Computed values

Formula & Space group & System & Theory & Remark & Result \\
\hline
KNaBa2Br6 & R3 & under biaxial strain of +0.75% in the (0001) plane & PET-OMat-S (machine-learned potential) & - & strain energy 0.316 meV/atom; avg. in-plane stress (+ = tension) 0.158 GPa \\
BaPt2Ga2 & I4/mmm & - & DFT-LDA & doubtful: it includes the strain energy of another functional's geometry & ΔEf -0.75 eV/atom \\
AgHg2BSe4 & I-4 & under biaxial strain of -1.6% in the (001) plane & MACE-MPA-0 (machine-learned potential) & - & lowest zone-center optical phonon frequency (negative if imaginary) 24.74 cm^-1 \\
CuAlSiSe4 & I-4 & - & HSE12 & - & atomic volume 22.9 A^3/atom \\
LaCr2Si2C & P4/mmm & -0.5% axial strain in the [001] direction & SevenNet-0 (machine-learned potential) & - & strain energy 0.168 meV/atom; uniaxial stress σ (positive in tension) -0.752 GPa \\
WMoRuNi & Pmmm & - & r2SCAN meta-GGA & - & intrinsic resistivity at 300 K 13.7 μΩ-cm \\
FeAu3 & I4/mmm & - & HISS & without LO-TO splitting & ω_max(Γ) 161 cm^-1 \\
CGe2Pb2Si3 & C2 & - & PET-MAD-S 1.6 (machine-learned potential) & - & ΔEf 0.39 eV/atom \\
germanium diarsenide & Pa-3 & - & GGA-PBEsol & - & B0 69 GPa \\
Mo2RuNi & I4/mmm & - & DFT-LDA & - & calculated electronic band gap 0.00 eV \\
Cu2ZnSnS3Se & P1 & - & PET-OMAD-S+D3(BJ) (machine-learned potential) & - & lowest zone-center optical phonon frequency (negative if imaginary) 62.81 cm^-1 \\
YSc4 & I4/mmm & - & MACE-MPA-0 (machine-learned potential) & - & ΔEf 0.06 eV/atom \\